With DFT (LDA), we obtain for SrPt2O6 (P-31m) a formation energy of -1.35 eV/atom.
Calculations on Ti4CrMoPt2 (P4/mmm) with PET-OMat-S (machine-learned potential) yield a lowest optical phonon at the zone centre (negative if imaginary) of 81.48 cm⁻¹.
With PET-OMAD-S (machine-learned potential), we obtain for Ag$_2$CdS$_2$ (P2$_1$/c, no. 14) a bulk modulus of 67 GPa.
With rSCAN, we obtain for AuAgPd$_2$In$_2$ (P3m1, no. 156) a density of states within about 0.2 eV of the Fermi level of 0.364 states/eV per atom.
With PET-OMat-S (machine-learned potential), we obtain for trirutile copper(II) tantalate a volume of 11.8 Å³/atom.
With DFT-PBEsol, we obtain for GdCu$_2$ (Imma, no. 74) (-1.5% (001) biaxial strain) a density of states within about 0.2 eV of the Fermi level of 0.709 states/eV per atom, a spin polarisation near the Fermi level of -15.82 %, a largest spin moment on one atom of 7.024 μB, an energy relative to the unstrained cell of 2.576 meV/atom and a mean in-plane stress, positive in tension of -1.487 GPa.
Calculations on AuBi (P4/mmm, no. 123) with PBEsol+SOC yield a density of states within about 0.2 eV of the Fermi level of 0.356 states/eV per atom and a mean Fermi velocity of 10.69 10⁵ m/s.
With DFT-HSE06, we obtain for MgHf2N (R-3m) (started as R-3m) a density of states within about 0.2 eV of the Fermi level of 0.382 states/eV per atom and a mean Fermi velocity of 5.273 10⁵ m/s.
With DFT (LDA), we obtain for InTa$_3$Bi$_5$ (P6/mmm, no. 191) (-2% (10$\bar{1}$0) biaxial strain) a density of states within about 0.2 eV of the Fermi level of 0.520 states/eV per atom.
With DFT (LDA), we obtain for HfZrNb$_2$Ga$_2$ (P4/mmm, no. 123) a calculated band gap of 0.00 eV.
With DFT-PBEsol, we obtain for Fe$_6$Cu$_3$PdIr$_2$ (P4/mmm, no. 123) a density of 11.61 g/cm³, a mean distance to the nearest neighbour of 2.543 Å, a lattice constant a of 2.602 Å, a lattice constant c of 21.48 Å and a mean distance from the Ir site to its 12 nearest neighbours of 2.594 Å.
With PBEsol+U+SOC, we obtain for CuAl3P2Se2 (P-4m2) an elastic constant C13 of 61.22 GPa, an elastic constant C33 of 107.5 GPa, an elastic constant C44 of 44.95 GPa, a Poisson's ratio (Hill average) of 0.302, a longitudinal speed of sound in a polycrystal of 5.891 km/s and a transverse speed of sound in a polycrystal of 3.138 km/s.